Calculated properties

Compound; Space group; Case; Theory; Result
BaMg10Al2; Fmmm; (101) slab; DFT-r2SCAN; work function φ 3.39 eV
Ag2BeSnS4; I-4; -; DFT-r2SCAN; net magnetization 0.00 μ_B/atom
YTa3N6; P2_1/m; -; r²SCANh; ΔE_f -1.39 eV per atom
Sn4Se4Br; I4/m; -; r²SCAN+rVV10; net magnetization 0.00 μ_B/atom